tantalum molybdenum nitride (TaMoN) (P4/nmm), (101) face, 8.6 Å film
functional: DFT-PBEsol
density of states within about 0.2 eV of the Fermi level: 0.572 states/eV per atom

YCuSTe (P21/c)
functional: DFT-HSE06
theoretical band gap: 1.2 eV

(110) intermetallic TaNiAl2 surface (P4/mmm), 4.0 Å film
functional: r2SCAN+rVV10
surface energy: 2.2 J/m²

C2N4Nb5W (Imm2), Vac_{Nb}^× (site 3 of 3), 24-atom cell, from the pure elements
functional: BEEF-vdW
remark: doubtful: it includes the strain energy of another functional's geometry
defect formation energy: 4.8 eV

intermetallic YSc4Hf (Amm2), Ti_{Y}, 1 in 6
functional: MACE-MPA-0 (machine-learned potential)
substitution energy: 0.3 eV

ordered K0.5Li0.5Br (Cmcm), Vac_{Br}^× (4-fold site), 32-atom cell
functional: DFT-PBEsol
net spin moment of the cell: 1 μB
largest spin moment on one atom: 0.024 μB

CdF4H2 (Fddd)
functional: SevenNet-l3i5 (machine-learned potential)
volume: 11 Å³ per atom

TiCoP (Pnma), (001) surface, 6.8 Å film
functional: DFT-r2SCAN
work function: 3.8 eV

PSb2Y3 (Fmmm)
functional: DFT-r2SCAN
elastic Debye temperature: 315.2 K

aluminum selenide (AlSe) (P6_3mc), As_{Se} (site 4 of 4), 1 in 24
functional: DFT (LDA)
remark: doubtful
net spin moment of the cell: 0.000 μB
largest spin moment on one atom: 0.000 μB

K2VCl3F (Immm), (010) surface, 7.3 Å film
functional: HSE12s
remark: not the ground state
ionization potential: 4.8 eV

SnCoGe (F-43m), (110) surface, 14.5 Å film
functional: HSEsol
theoretical band gap: 0.0 eV

intermetallic Fe4CoNi11 (P4/mmm), Pd_{Ni} (site 1 of 4), 9.09% Pd
functional: DFT-PBEsol
lattice constant a: 3.510 Å
lattice constant c: 14.16 Å
mean distance from the doped site to its 12 nearest neighbours: 2.536 Å
change in volume per atom: 2.875 %

intermetallic Mg3Ta2TiOs6 (Cmmm)
functional: DFT-HSE06
bulk modulus: 210 GPa

(110) GeSi3VW surface (P4mm), 11.3 Å film
functional: DFT (LDA)
remark: doubtful: it includes the strain energy of another functional's geometry
surface energy: 2.4 J/m²

MgCd3Te2Se2 (Cmm2)
functional: MACE-MPA-0+D3(BJ) (machine-learned potential)
energy of formation: -0.6 eV per atom

shandite-type Pd3S2Tl2, Vac_{S}^×, 28-atom cell, from the pure elements
functional: DFT-PBEsol
defect formation energy: 2.2 eV

zirconium boride (Zr2B) (C2/m)
functional: DFT-r2SCAN
elastic Debye temperature: 445.3 K

LaO12Sb2Sn2Y (P31m)
functional: WC
remark: doubtful: it includes the strain energy of another functional's geometry
energy of mixing from LaSnSbO6 and YSnSbO6 in the P-31m structure: -0.589 meV/atom

NiTi (P21/m), (001) surface, 13.9 Å film
functional: WC
theoretical band gap: 0.0 eV
lab value: bulk NiTi (martensite, P21/m): band gap 0 eV (metallic, no gap)

cobalt indium selenide (Co4InSe8) (I-4m2), Te_{Se} (3-fold site), 1 in 16
functional: DFT-r2SCAN
density of states within about 0.4 eV of the Fermi level: 0.515 states/eV per atom

intermetallic Mg3La3Pt2Pd (P-62m)
functional: r2SCAN+SOC
volume: 24 Å³ per atom

Al6AsP2Sb3 (P3m1), Vac_{Al}^× (next to 3 P and 1 Sb), 48-atom cell, from the pure elements
functional: DFT-PBEsol
remark: doubtful
defect formation energy: 3.1 eV

2H-AlCuO2, P_{Al}, 1 in 8
functional: r2SCAN+rVV10
substitution energy: 7.7 eV